| crystal | symmetry | system | method | volume per atom [A^3/atom] |
|---|---|---|---|---|
| Sr2Fe2OS2Cl2 | I4/mmm, No. 139 | +2% uniaxial strain along [001] | GGA-PBEsol | 18.7 |